PET-OMat-S (machine-learned potential) run on TaNbN2 in P-6 finished: G_H = 168.9 GPa, aggregate Young's modulus Y (VRH) = 425.1 GPa, C11 = 490.2 GPa, C12 = 212.8 GPa, C13 = 158.1 GPa, C33 = 605.7 GPa
SevenNet-0 (machine-learned potential) run on Al4PAs2Sb in P3m1 finished: G_H = 26.26 GPa, aggregate Young's modulus Y (VRH) = 69.50 GPa, C11 = 102.9 GPa, C12 = 48.21 GPa, C13 = 40.87 GPa, C33 = 124.9 GPa
SevenNet-0 (machine-learned potential) run on VNiGeSi in Pm finished: G_H = 46.80 GPa, aggregate Young's modulus Y (VRH) = 128.0 GPa, VRH Poisson's ratio = 0.367, longitudinal acoustic velocity (polycrystalline average) = 5.954 km s⁻¹, aggregate shear-wave velocity V_S = 2.730 km s⁻¹, Debye temperature (elastic) = 380.9 K
PET-OMat-S (machine-learned potential) run on zinc-blende SiGe in F-43m finished: G_H = 53.24 GPa, aggregate Young's modulus Y (VRH) = 128.3 GPa, C11 = 125.0 GPa, C12 = 46.10 GPa, C44 = 65.08 GPa, VRH Poisson's ratio = 0.205